DFT results

| Formula | Space group | Method | Average volume per atom [Å³/atom] |
|---|---|---|---|
| rhombohedral BeWN2 | R3m | B3LYP | 9.0 |